Simulation summary

Crystal & Space group & Case & Functional & Remark & Result \\
\hline
cleavage of the Si–Si bond in the Si cluster model SiH(SiH$_{3}$)(OH)-SiH$_{3}$ by HF in water & - & plus 3 explicit H2O, etchant conc. 1 M, proceeding associatively on a path other than the lowest found & ωB97M-V/SMD//B3LYP-D4 & this method missed its lab check & Gibbs free energy of activation ΔG‡ at 25 °C for the greatest climb from the reactants or any previously reached minimum 88.5 kJ mol⁻¹ \\
clean (0001) surface of ruthenium & - & C atom (bonded to 3 H and Al, and to Ru of the surface; one of 2 alike) of intact adsorbed AlHMe2, areal coverage of 0.99 per square nanometer & r2SCAN on r2SCAN+rVV10 geometries & at best metastable, as a reacted form is lower & net Bader charge of the carbon atom in the ground state -0.73 e; q$_{Bader}$(C) with the core hole (hole charge included) -1.39 e; core-hole-induced increase in the adsorbate's Bader electron count (overestimates CT) 0.49 \\
phosphosilicate glass (PSG) with P:Si = 1:8 (Si$_{32}$P$_{4}$O$_{74}$ model) & - & one triplet O2 molecule, at the minimum-energy site of one simulation cell, centre 2.73 Å from the closest atom of the guest-free glass, closest contact O···O = 2.78 Å & rev-vdW-DF2 on r2SCAN+rVV10 geometries & not checked against measurements; the glass is a bond-switching model; the search can miss sites where the gas takes an electron or reacts & binding energy of the dissolved species in the host (free gas as zero, negative if bound) -0.17 eV \\
hydrogenated a-SiCN containing 39 atom % H (Si$_{36}$N$_{22}$C$_{28}$H$_{54}$ supercell) & - & reaction Si-CH3 + HBr → Si-Br + CH4 of one molecule with one Si-CH3 bond, one bond chosen as representative, 1.86 Å long, coordination 2 N + 2 C at the attacked Si and 3 H + 1 Si at the leaving C, angles to the bond at that C 110°, 110°, 113° & rev-vdW-DF2 on r2SCAN+rVV10 geometries & barely checked against measurements; the glass is a bond-switching model; probably about 0.2 eV too low, to judge by coupled cluster on molecules; the highest of 2 saddles & barrier height ΔE‡ relative to the infinitely separated molecule and glass 0.98 eV; activation energy relative to the molecule's lowest-energy state next to the bond 1.07 eV \\
gaseous RhCp(C2Me2)⁻ & - & doublet, anion of: (2-butyne)(cyclopentadienyl)rhodium & ωB97X-D3(BJ) & - & minimum center–ligand bond length r(Rh–C) 1.980 Å; longest center-to-ligand Rh–C distance 2.354 Å; C2Me2-Rh-Cp angle 180 degrees \\
α-quartz SiO$_{2}$ & P3$_{2}$21 & $\mathrm{Al_{Si}}$, total spin moment of 1 μB in the 0 charge state and 0 μB in the -1 charge state & HSE06 & such barriers missed their lab check, and real ones can be far lower & classical hole-capture energy barrier from the crossing of the configuration-coordinate curves, initial charge -1 0.20 eV; Marcus-theory energy barrier to hole capture, initial charge -1 0.02 eV \\
reaction cyclo[CH(SiCl$_{2}$)CHCHCHCH]* → (Cp)* + SiCl$_{2}$* on Si-terminated TaSi$_{2}$(10$\bar{1}$2) & - & - & optB88-vdW//rev-vdW-DF2 & not checked against measurements & energy of reaction with all species adsorbed separately 0.45 eV \\
clean NiAl(110) & - & Cl atom (in ClSn; bonded to Sn, and to Al of the surface) of reacted SnCl4 (split into Cl3Sn (on Al and Ni) and Cl (on Al and Ni)), areal coverage of 1.08 per square nanometer & r2SCAN ΔSCF on r2SCAN+rVV10 geometries & not checked against measurements; other products may be lower & Cl 2p3/2 binding energy shift relative to Cl bonded to Sn in gas-phase SnCl$_{4}$ (work function of the adsorbate-free surface added) -3.06 eV; initial-state part of BE(Cl 2p3/2) + Φ(adsorbate-free surface) − BE(2p3/2 of Sn-bonded Cl in SnCl$_{4}$ gas) -0.48 eV; final-state contribution to the Cl 2p3/2 core-level shift relative to Cl bonded to Sn in gas-phase SnCl$_{4}$, with the work function of the adsorbate-free surface added -2.58 eV \\